* AlInO$_6$Sc$_2$ in #8: WC (remark: doubtful) hole mass (harmonic mean over directions) 3.893 m_e
* GeSb$_2$Se$_4$ in #160: optB86b-vdW (remark: doubtful: the gap is so narrow that the bands may be inverted) hole mass (harmonic mean over directions) 0.139 m_e
* MoS$_2$Se$_2$W in #6, 2D sheet, 2-layer: GLLB-SC hole mass (harmonic mean over directions) 1.272 m_e
* CsRbPb2Cl3IBr2 in Pmm2: DFT (PBE) hole mass (harmonic mean over directions) 0.200 m_e
* Ba$_2$CaO$_{12}$SrTi$_4$ in #139: BLYP (remark: doubtful) hole mass (harmonic mean over directions) 1.293 m_e
* MoS$_3$SeW in #8, 2D sheet, 1L nanosheet: DFT-LDA hole mass (harmonic mean over directions) 2.588 m_e
* Hf$_3$S$_5$Se in #146, 2D sheet, 3-layer: r2SCAN+D3(BJ) hole mass (harmonic mean over directions) 0.273 m_e
* Sb2AsPO8, sheet: DFT (PBEsol) (remark: doubtful) hole mass (harmonic mean over directions) 0.743 m_e